Simulation summary

DD-r²SCANH predicts that K2H4Si3B2O12 (space group Fdd2, orthorhombic) has a calculated electronic band gap of 10.2 eV. hybrid DFT (HSE06) predicts that CdGaAlTe4 (space group Pc, monoclinic) has a calculated electronic band gap of 2.1 eV.